Simulation summary

1. lanthanum chromite (No. 74): PBEsol (remark: without LO-TO splitting) highest Γ-point phonon frequency 724 cm^-1
2. MnNi5Cu2 (I4/mmm), at 12 GPa: PBEsol mean atomic volume 10.2 Å^3/atom